r²SCAN ΔSCF gives a defect pair of substitutional P on the N site and a N vacancy in wurtzite GaN (charge -1, atom: P with 4 Ga at 2.22 to 2.29 Å, part of the defect) (remark: such values missed their lab check, which had only other elements) a P 2p core-level binding energy shift relative to substitutional P on the Ga site in charge state +2 of -6.38 eV, an initial-state contribution to the P 2p core-level shift relative to substitutional P on the Ga site in charge state +2 of -5.80 eV and a P 2p XPS shift due to final-state effects (referenced to phosphorus substituting for gallium in the +2 charge state) of -0.58 eV.

HSE06 ΔSCF on r²SCAN geometries gives P on Si's site next to interstitial F in 4H-SiC [P63mc] (4H polytype, charge 0, on the Si site with 4 C at 1.88 to 1.89 Å, atom: P with 4 C at 1.82 to 1.85 Å, part of the defect) (remark: such values missed their lab check, which had only other elements) a P 2p core-level binding energy shift relative to substitutional P on the Si site in charge state +1 of -0.44 eV.